Calculated properties

1. amorphous oxide with a metal composition of In:Ga:Zn = 1:1:2, O atom (bonded to 2 In and 2 Zn at 1.94 to 2.30 Å), sample 3, generated by quenching, no defect introduced: r²SCAN (remark: such values missed their lab check; a learned potential made the glass) C_Q(¹⁷O) -2.29 MHz, asymmetry parameter η of the electric field gradient tensor 0.22
2. bare Cu(111), reaction HfCp(NMe2)3 → C11H22HfN3* + H* (by C-H scission; HfCp(NMe2)3 = (cyclopentadienyl)tris(dimethylamido)hafnium) at a full inhibitor layer of HCOOH (bound by HCOOH → CHO2* + ½ H2; 6.7 per nm²), less one molecule per cell,, 1.48 nm² cell: r²SCAN+rVV10 reacting C···H separation at the transition state 1.47 angstrom, reacting H···Cu separation at the transition state 1.97 angstrom, reacting C···Cu separation at the transition state 3.23 angstrom
3. antiparallel bilayer ZrSe2 with AbC AcB stacking, εxx = εyy = +4%, atomic planes listed from the bottom, A/B/C for anions and a/b/c for cations: LDA (remark: not checked against measurements) valence-band maximum (VBM) vs. vacuum above the slab -5.926 eV, conduction band minimum relative to the top vacuum level -5.296 eV
4. peroxo defect of charge +2 arising from hole self-trapping in noncrystalline Ga-Zn oxide (Ga:Zn molar ratio 1:2), on atoms within a few Å of an O site at the VBM, initial O–Zn bond lengths 1.81, 1.89 and 1.89 Å: DD-PBE0 (remark: a learned potential made the glass; not checked against measurements, and a related check on crystals missed; a single hole may be bound too weakly; one site in one model; includes a lasting rearrangement of the glass; a lower form of another sort isn't counted) effective electron correlation energy (U) -0.99 eV
5. TiN in Fm-3m, free-standing 0.75 nm thick (110) film, 5 atomic layers, 300 K, current along [001]: RPBE on rescaled r²SCAN geometries (remark: not checked against measurements) G_ball/W 7.88 G₀/nm, ballistic conductance per unit cross-sectional area 0.808 ×10¹⁵ S/m², ballistic conductance per unit area normalised by its bulk value 0.736, ratio of electrical conductivity to that of the bulk for a common constant relaxation time 0.467
6. substitutional Ru on the Si site 0.6 Å below the Ni-terminated δ-Ni2Si(100) surface, lattice parameters b < a < c: BEEF-vdW on rescaled rev-vdW-DF2 geometries (remark: the same calculation in rev-vdW-DF2 missed its lab check on pure metals; the clean slab may be magnetic) substitution energy of Ru for Si relative to bulk Ru and bulk Si 2.73 eV
7. gaseous WO2H(OiPr), name: hydrido(isopropoxo)dioxotungsten: ωB97X-D3(BJ) Hirshfeld charge on W 0.79 e, q_Hirshfeld of each terminal O on the central W -0.35 e, Hirshfeld (stockholder) charge of the terminal H directly attached to the central W -0.08 e, OiPr Hirshfeld charge -0.02 e
8. anatase TiO2 with 2 La for Ti and 1 O vacancy in 8 formula units, lowest arrangement found, stress-free, space group P1: HSE06 on r²SCAN+rVV10 geometries (remark: not checked against measurements; the anatase cell is probably only metastable; the anatase cell is partly reconstructed) calculated E_gap 4.03 eV